a (10-10)-oriented NiAs-type nickel(II) sulfide surface (8.8 Å thick) was studied in MACE-MPA-0 (machine-learned potential), where its surface energy equals 0.54 J/m^2.

Within PBEsol, a (010)-oriented CuSc surface (Cmcm, #63) (9.9 Å thick) is found to have a surface energy of 1.29 J/m^2.

Within MACE-MPA-0 (machine-learned potential), a (10-10)-oriented NbReSi surface (P-62m, #189) (17.8 Å thick) is found to have a surface energy of 2.60 J/m^2.

Within LDA, the (001) surface of RuCoSi2 (P21) (9.1 Å film) (remark: doubtful: it includes the strain energy of another functional's geometry) is found to have a surface energy of 2.19 J/m^2.

Within PBE, a (0001)-oriented Li₅Sn₂ surface (R-3m, #166) (13.2 Å thick) is found to have a surface energy of 0.73 J/m^2.

a (11-20)-oriented AlCu surface (P-6m2, #187) (5.5 Å thick) was studied in PET-OMAD-S (machine-learned potential), where its surface energy equals 1.27 J/m^2.

a (11-20)-oriented ScCu₂GaO₄ surface (P-3m1, #164) (7.7 Å thick) was studied in LDA (remark: doubtful: it includes the strain energy of another functional's geometry), where its surface energy equals 1.20 J/m^2.

The (100) surface of monoclinic AlNbO4 (C2/m) (17.5 Å film) was studied in revPBE (remark: doubtful: it includes the strain energy of another functional's geometry), where its surface energy equals 1.32 J/m^2.